1. BaSrBi3Sb3 (P-4m2): r2SCAN (remark: doubtful: it includes the strain energy of another functional's geometry) ΔE$_{mix}$ vs. P4/mmm BaSrBi$_6$ and P4/mmm BaSrSb$_6$ -4.200 meV per atom